We ran r²SCAN+rVV10 on Cu2 Ge1 Mg1 Se4 (No. 31) and found that its energy above competing phases is 27 meV/atom. When Nd3Lu3CrSbTe (P-6) is calculated with GGA-PBEsol (remark: 4f moments left out), the magnetic moment is 0.0 μB per atom. When Hf1 Ni3 O5 (No. 7) is calculated with r²SCAN+U, the volume is 10 Å³ per atom. We ran r²SCAN+U+rVV10 on MgCo2Si4O10F2 (P1) (remark: the magnetic order is undecided) and found that its magnetic moment is 0.3 μB per atom.